Simulation summary

DFT-HSE06 gives PuPtNaO₆ (space group P3̄1c) a calculated VBM–CBM gap of 2.07 eV.
DFT-HSE06 predicts that Li3Sc3TcO8 (space group R-3m) has a calculated VBM–CBM gap of 3.29 eV.
r2SCAN+rVV10 predicts that TlBa6I5 (space group C2/m) has a calculated VBM–CBM gap of 0.00 eV.
DFT-HSE06 predicts that PuSc₂AgO₈ (space group C2/m) has a calculated VBM–CBM gap of 2.04 eV.
DFT-r2SCAN predicts that SnNi₄Sb₁₂ (space group Im3̄) has a calculated VBM–CBM gap of 0.00 eV.
DFT-HSE06 predicts that C₂₀H₂₆MnN₄O₁₂S₂ (space group P1̄) has a calculated VBM–CBM gap of 2.39 eV.
DFT-HSE06 gives NpCuCsSe₃ (space group Cmcm) a calculated VBM–CBM gap of 1.83 eV.
DFT-r2SCAN predicts that Ti8AlBi2 (space group C2/m) has a calculated VBM–CBM gap of 0.00 eV.
r2SCAN+U gives Mo₁₂Zn₇Cu₈O₄₈ (space group P1) a calculated VBM–CBM gap of 0.00 eV.
DFT-HSE06 predicts that Fe₂Sc₂CP₂ (space group C2/m) has a calculated VBM–CBM gap of 0.00 eV.
DFT-HSE06 gives C₇H₆BFO₃ (space group P1̄) a calculated VBM–CBM gap of 3.85 eV.
DFT-HSE06 gives C6H8MnO4 (space group C2/c) a calculated VBM–CBM gap of 5.06 eV.
DFT-HSE06 gives Rb₂SHI (space group P2₁/m) a calculated VBM–CBM gap of 4.53 eV.
DFT-HSE06 gives BaCuScSeS2 (space group Cmcm) a calculated VBM–CBM gap of 1.61 eV.
DFT-HSE06 gives TiCa₅N₄F₂ (space group Amm2) a calculated VBM–CBM gap of 2.86 eV.
DFT-HSE06 predicts that GaBi (gallium bismuthide) (space group Cmcm) has a calculated VBM–CBM gap of 0.00 eV.
DFT-HSE06 predicts that Mo₂La₂O₇ (space group I4₁/a) has a calculated VBM–CBM gap of 0.90 eV.
DFT-HSE06 gives WTlK₂Br₈ (space group P1̄) a calculated VBM–CBM gap of 0.66 eV.
DFT-HSE06 gives Rb2TbGaSi4O12 (space group C2/c) (remark: 4f levels left out) a calculated VBM–CBM gap of 5.93 eV.
DFT-HSE06 gives Re₂Eu₃O₁₀ (space group C2/m) a calculated VBM–CBM gap of 0.00 eV.
DFT-r2SCAN predicts that La2AgIn8 (space group P4/mmm) has a calculated VBM–CBM gap of 0.00 eV.
DFT-HSE06 predicts that B2TeO5 (space group C2/c) has a calculated VBM–CBM gap of 4.99 eV.
r2SCAN+U predicts that K2UI2Br4 (space group C2/m) has a calculated VBM–CBM gap of 1.67 eV.
DFT-r2SCAN gives Sr5CaAu6 (space group Immm) a calculated VBM–CBM gap of 0.00 eV.